| compound | system | functional | remark | net potential-energy increase ΔEp after 0.6 fs [eV] | net potential-energy increase ΔEp after 4.5 fs [eV] | net potential-energy increase ΔEp after 8.4 fs [eV] | net potential-energy increase ΔEp after 12.3 fs [eV] | net potential-energy increase ΔEp after 16.2 fs [eV] | net potential-energy increase ΔEp after 23.9 fs [eV] |
|---|---|---|---|---|---|---|---|---|---|
| pristine (-111) facet of m-HfO2 | one impact of a neutral 25 eV F atom, perpendicular incidence, aimed 0.1 Å off the highest Hf atom, path 1.69 Å from O (at the top) and 0.10 Å from Hf (0.9 Å below the top), substrate at 0 K, depths from the host's highest atom, positive downward, negative above | r2SCAN molecular dynamics | the pseudopotentials make the closest collision's repulsion too high; the total energy wasn't well conserved; one trajectory, not a mean | -0.18 | -0.34 | -0.85 | -1.62 | 6.53 | -0.77 |